According to PET-OMat, anharmonic (SCPH), on a structure that the potential relaxed and DFT didn't, indium digermanate (C2/m) (temperature: 300) has an anharmonicity score at 300 K for classical nuclei from SCPH with an ML potential of 0.25.

At the PET-MAD, anharmonic (SCPH), on a structure that the potential relaxed and DFT didn't level, YAl3B4O12 (R32) (temperature: 300) shows an anharmonicity score at 300 K for classical nuclei from SCPH with an ML potential of 0.16.

According to PET-MAD, anharmonic (SCPH), on a structure that the potential relaxed and DFT didn't, rock-salt lutetium mononitride (temperature: 300) has an anharmonicity score at 300 K for classical nuclei from SCPH with an ML potential of 0.14.